Simulation summary

Calculations on Rh4BaSi4 [No. 87] with r2SCAN meta-GGA yield a magnetic moment per atom of 0.0 Bohr magnetons per atom.

Calculations on Ta2HfSe4 [No. 58] with r²SCAN+rVV10 yield a magnetic moment per atom of 0.0 Bohr magnetons per atom.